Calculated properties

Calculations on Ba3SSe2 (Immm) with DFT (PBEsol) yield a volume of 34.1 Å³/atom.

In the lab, FeAsS (P21/c) shows a band gap of 0.78 eV. With TPSSh, we obtain for monoclinic iron arsenide sulfide (P2<sub>1</sub>/c, No. 14) a calculated smallest direct gap of 1.512 eV.

Calculations on Cs₂MgSiTe₄ (#121) with rMS-RPBEl (remark: doubtful) yield a hole mass (harmonic mean over directions) of 0.796 m_e.

Calculations on tetragonal Ta<sub>2</sub>Co (I4/mcm, No. 140) (under biaxial strain of -1% in the (001) plane) with hybrid DFT (HSE06) yield a lowest optical phonon at the zone centre (negative if imaginary) of 90.26 cm⁻¹.

Calculations on Hg3ZnSe2Te2 (R3m) with optPBE-vdW yield an energy of formation of -0.18 eV/atom.

With DFT (r2SCAN), we obtain for Zn6S5Se (C2/m) a density of states within about 0.4 eV of the Fermi level of 0.197 states/eV per atom.

Calculations on tetragonal KAuC<sub>2</sub> (P4/mmm, No. 123) with hybrid DFT (HSE06) yield a calculated smallest direct gap of 3.023 eV.

With MACE-MPA-0 (machine-learned potential), we obtain for Li₄OBrI (#107) a lowest optical phonon at the zone centre (negative if imaginary) of 60.48 cm⁻¹.